According to r²SCAN, hexagonal Al1 N2 Ti4 Zn1 in P-6m2 has a shear modulus of 117 GPa, a Young's modulus of 283 GPa, a Poisson ratio of 0.21, a density of 4.97 g/cm³, a hydrostatic bulk modulus of 161 GPa and a universal anisotropy index of 0.04.

At the r²SCAN+U level, orthorhombic Cr1 N1 O5 Ta2 in Pmn21 shows a shear modulus of 114 GPa, a Young's modulus of 296 GPa, a Poisson ratio of 0.29, a density of 8.35 g/cm³, a hydrostatic bulk modulus of 236 GPa and a universal anisotropy index of 1.5.